DFT results

Calculations on a two-dimensional crystal of ordered W0.5Mo0.5S2 with HSE06@PBE yield a CBM depth below vacuum of 3.73 eV.
Calculations on a two-dimensional crystal of PtSnSe4 (biaxial in-plane strain ε = -3%) with r2SCAN yield a CBM depth below vacuum of 4.70 eV.
With PBE, we obtain for a sheet of GeSnO2 a CBM depth below vacuum of 2.54 eV.
With PBE, we obtain for a sheet of GeSe a CBM depth below vacuum of 4.19 eV.
Calculations on a two-dimensional crystal of GeTe (germanium monotelluride) (biaxial in-plane strain ε = -3%) with SCAN yield a CBM depth below vacuum of 3.60 eV.
With HSE06, we obtain for a two-dimensional crystal of InYTe2Cl2 (remark: doubtful) a CBM depth below vacuum of 3.55 eV.
With HSE06, we obtain for a two-dimensional crystal of CuCl (cuprous chloride) a CBM depth below vacuum of 3.57 eV.
With r2SCAN, we obtain for a sheet of W2Se3Te (+2.25% uniaxial strain in its plane, at right angles to a shortest lattice vector, other dimensions held) (remark: doubtful) a CBM depth below vacuum of 4.04 eV.
With r2SCAN, we obtain for a two-dimensional crystal of CdBr2 (cadmium(II) bromide) a CBM depth below vacuum of 3.70 eV.
Calculations on a two-dimensional crystal of BiSb3Se4Te2 (biaxial in-plane strain ε = -0.8%) with PBEsol yield a CBM depth below vacuum of 4.79 eV.
Calculations on a two-dimensional crystal of Ga4Te2SeS with SCAN (remark: doubtful) yield a CBM depth below vacuum of 3.76 eV.
With LAK, we obtain for a two-dimensional crystal of ordered CdS0.5Se0.5 (remark: doubtful) a CBM depth below vacuum of 4.36 eV.